Q: What does r2SCAN+D3(BJ) give for ordered GeS1.75Se0.25 in P3m1 (ε_biax = +3% in the (0001) plane, all other strains zero)?
A: The theoretical bandgap is 0.30 eV.

Task: estimate the DFT (PBEsol) result for CuTi in P-6m2 (under an applied pressure of 2.5 GPa).
Answer: theoretical bandgap 0.00 eV

Task: estimate the hybrid DFT (HSE06) result for ordered Ga0.2Sc0.8N in R-3m.
Answer: theoretical bandgap 1.41 eV

Q: What does DFT (LDA) give for ordered VS1.75Se0.25 in R3m (in the Hf4S7Se lattice)?
A: The theoretical bandgap is 0.00 eV.

Task: estimate the rev-vdW-DF2 result for I4Zr in P-43m.
Answer: theoretical bandgap 2.39 eV

Task: estimate the hybrid DFT (HSE06) result for GeO3Zr in Pm-3m.
Answer: theoretical bandgap 2.55 eV

Task: estimate the DFT (r2SCAN) result for tetragonal OSZr (under uniaxial strain of +3% in the [110] direction).
Answer: theoretical bandgap 1.27 eV

Task: estimate the GW (G₀W₀@PBE) result for zinc-blende CSn (under an applied pressure of 12 GPa).
Answer: theoretical bandgap 1.53 eV

Q: What does PBE+rVV10L give for MoN in I4/mmm?
A: The theoretical bandgap is 0.00 eV.
As measured, MoN (phase not stated) has a band gap of 0 eV (a metal, no gap).

Q: What does hybrid DFT (HSE06) give for an atomically thin sheet of ClIn2Sb?
A: The theoretical bandgap is 1.44 eV.

Q: What does HSEsol give for PbSn4Te5 in I4/mmm?
A: The theoretical bandgap is 0.33 eV.

Q: What does GW (G₀W₀@PBEsol) give for GaO3Sc in R32?
A: The theoretical bandgap is 5.36 eV.

Task: estimate the PW91 result for KNbO2S in P4mm (under biaxial strain of +1.5% in the (001) plane).
Answer: theoretical bandgap 1.69 eV

Q: What does HSE06@PBE give for Br6K2SbTl in Fm-3m?
A: The theoretical bandgap is 1.15 eV.

Q: What does DFT (PBEsol) give for AsIMg2 in R3m (under uniaxial strain of +1.5% in the [11-20] direction)?
A: The theoretical bandgap is 0.60 eV.

Q: What does DFT (PBEsol) give for Mo4TaTiW2 in R-3m (under biaxial strain of -0.5% in the (0001) plane)?
A: The theoretical bandgap is 0.00 eV.